Calculated properties

According to r2SCAN+U, PtCrTaO6 (P42nm) has an E_hull of 13 meV per atom, a density ρ of 8.87 g/cm^3 and a DFT+SOC formation energy of -2.155 eV/atom.
According to r2SCAN meta-GGA, Er2Pd2In (P4/mbm) has a C11 of 143 GPa, a C12 of 77.5 GPa, a C13 of 76.8 GPa, a C33 of 131 GPa, a C44 of 46.5 GPa and a C66 of 42.2 GPa.
According to r2SCAN meta-GGA, Sc3Ir2Si4 (Pnma) has a theoretical band gap of 0.00 eV.
At the r2SCAN+rVV10 level, Cs2PtICl3 (Amm2) shows a Cl 3p orbital occupancy per atom of 5.5 and a chlorine 3p band centre (filled states only, valence band top at zero) of -2.86 eV.
According to r2SCAN meta-GGA, Ni2InTe (Pbcm) has a Te 5s orbital occupancy per atom of 1.8, an occupied Te 5s band centre relative to E_F of -12.49 eV, a Te 5p orbital occupancy per atom of 4.2 and an occupied Te 5p band centre relative to E_F of -4.67 eV.
At the r2SCAN+rVV10 level, ordered CsNa0.5Li1.5As (Pm) shows a theoretical minimum direct band gap of 0.96 eV.
At the r2SCAN meta-GGA level, V2Ru5Ge (Pbam) shows a volume-normalized absorption cross section of a small nanosphere in water (400–700 nm) of 6.2 μm²/μm³ and a volume-normalized absorption cross section of a small nanosphere in water (700–1350 nm) of 1.9 μm²/μm³.
According to r2SCAN meta-GGA, lithium persulfide (P42/mnm) has a r2SCAN E_g w/o SOC of 2.03 eV.
At the r2SCAN meta-GGA level, Sr2Ir3O9 (I23) shows an average Bader volume per Sr atom of 17.6 Å³, an average Bader volume per Ir atom of 11.0 Å³ and an average Bader volume per O atom of 13.0 Å³.
At the r2SCAN+U+rVV10 level, FrTiBr3 (C2/m) shows a valence-band separation E_v1 − E_v2 within the VBM spin channel of 0.01 eV.
According to HSE06 hybrid DFT, NaNpSn2Cl8 (P-1) has a theoretical minimum direct band gap of 3.33 eV.
According to r2SCAN meta-GGA, Hf3Ti3NiSb2 (P-62m) has a nearest-neighbour Ti–Ni distance of 2.50 Å, a nearest-neighbour Hf–Ni distance of 2.86 Å and a nearest-neighbour Ti–Sb distance of 2.90 Å.
At the r2SCAN + spin-orbit coupling level, ScSeS (P-1) shows a SOC-induced valence-band spin splitting of 0.00 meV, a k-linear spin-splitting coefficient of the valence band of 0.00 eV Å, a spin splitting Δ_CB of 0.00 meV and a linear spin-splitting coefficient of the conduction band of 0.00 eV Å.
At the r2SCAN meta-GGA level, La2Au4Zn5 (Fmmm) shows a worst-axis resistivity scaling figure of merit ρ_0 × λ of 34.8 ×10⁻¹⁶ Ω m².
According to r2SCAN meta-GGA, CeHg2F8 (I-42m) has a cell volume per atom of 15.4 Å^3/atom.
According to r2SCAN shifted to the HSE06 gap, YAgMgF6 (P42nm) has a RI (long-wavelength limit) of 1.48, a high-frequency relative permittivity of 2.20, an index of refraction at 589 nm of 1.49, a Δn (long-wavelength limit) of 0.025, a double refraction for 589 nm light of 0.026 and a reciprocal dispersive power of 78.
At the r2SCAN+rVV10 level, RuSb2Te (Immm) shows a Te 5s orbital occupancy per atom of 1.8, an occupied Te 5s band centre relative to E_F of -12.20 eV, a Te 5p orbital occupancy per atom of 3.9 and an occupied Te 5p band centre relative to E_F of -4.02 eV.
According to r2SCAN meta-GGA, La3Ni2Ag2Si4 (Immm) has a volume-normalized absorption cross section of a small nanosphere in water (400–700 nm) of 17 μm²/μm³ and a volume-normalized absorption cross section of a small nanosphere in water (700–1350 nm) of 8.7 μm²/μm³.
At the r2SCAN+rVV10 level, Ba7SrPt3 (Cm) shows a cell volume per atom of 47.6 Å^3/atom.
According to r2SCAN meta-GGA, Sr2ZnGa3Ge4 (P-4m2) has a ⟨ε_2^inter⟩ (800–2500 nm) of 21.
At the r2SCAN+rVV10 level, Na(NH3)2NH2 (C2221) shows an effective mass of electrons of 0.47 m0.
According to r2SCAN meta-GGA, Ni8AlB2 (C2/m) has an average Bader volume per Ni atom of 11.2 Å³, an average Bader volume per Al atom of 5.5 Å³ and an average Bader volume per B atom of 7.1 Å³.
At the r2SCAN meta-GGA level, ordered Hf0.75Zr2.25O (R32) shows a nearest-neighbour Hf–O distance of 2.24 Å and a nearest-neighbour Zr–O distance of 2.26 Å.
According to r2SCAN meta-GGA, Sr2Au15Sn2 (R-3m) has an E_f of -0.31 eV/atom.